First-principles data

Within MACE-MPA-0 (machine-learned potential), tetragonal V2FeCoPd6Ni6 (#121) is found to have a formation energy of -0.08 eV/atom.
Within PBEsol, the (10-10) surface of W2Ta (P-3m1) (3.9 Å film) (remark: doubtful: it includes the strain energy of another functional's geometry) is found to have a surface energy of 3.58 J/m2.
The (001) surface of MgO (Fm-3m) (8.4 Å film) was studied in PBEsol, where its surface energy equals 1.03 J/m2. As measured, it has a surface energy of 1.2 J/m² (rock-salt, (001) face).
The (100) facet of tetragonal YAgTe2 (#113) (thickness t = 6.9 Å) was studied in HSE06, where its calculated smallest direct gap equals 2.039 eV.
Si substituting for Ga (site 3 of 4) in Ga4AlAs5 (R3m) (1 in 12) was studied in PBEsol, where its lattice constant a equals 4.036 Å, its lattice constant c equals 49.00 Å, its mean distance from the doped site to its 4 nearest neighbours equals 2.401 Å and its change in volume per atom equals 0.070 %.
Y3TlP4 (Pm-3m) was studied in PBEsol, where its density of states within about 0.4 eV of the Fermi level equals 0.286 states/eV per atom.
The (0001) facet of D019 MoCo3 (thickness t = 8.2 Å) was studied in PBEsol (remark: doubtful: it includes the strain energy of another functional's geometry), where its surface energy equals 3.03 J/m2.
Within AM05, Sn2Si3C4Ge (Cm) is found to have a density of states within about 0.4 eV of the Fermi level of 0.103 states/eV per atom.
Within GW (G0W0 from PBE), rocksalt cadmium(II) sulfide (#225) is found to have a calculated band gap of 0.76 eV. Measurements on CdS (hexagonal, P63mc) find a band gap of 2.42 eV.
The (11-20) facet of rhombohedral LN (#161) (thickness t = 5.2 Å) was studied in PET-OMat-S (machine-learned potential), where its surface energy equals 0.81 J/m2.
Within r²SCAN, tetragonal CsPbICl2 (#123) is found to have a volume of 41.3 Å³/atom.
Within PET-MAD-S 1.6 (machine-learned potential), Pb2SSe (P3m1) (remark: without LO-TO splitting) is found to have a highest zone-center phonon frequency of 192 cm-1.
A (001) film of Mg2Ag (about 10 Å thick, with Cd for the outermost Mg) was studied in optB88-vdW (remark: doubtful), where its density of states within about 0.2 eV of the Fermi level equals 0.397 states/eV per atom.
As substituting for S (site 1 of 2) in Ga2SeS (R3m) (1 in 8) was studied in LDA (remark: doubtful: it includes the strain energy of another functional's geometry), where its substitution energy equals 1.79 eV.
hexagonal CaGa2 (#194) was studied in PET-OMat-S (machine-learned potential), where its volume equals 21.6 Å³/atom.
A V(Cd) (q = 0) center (site 4 of 4) in monoclinic PbCd2SeTe2 (#8) (36-atom supercell, referenced to the pure elements) was studied in r²SCAN, where its formation energy equals 2.43 eV.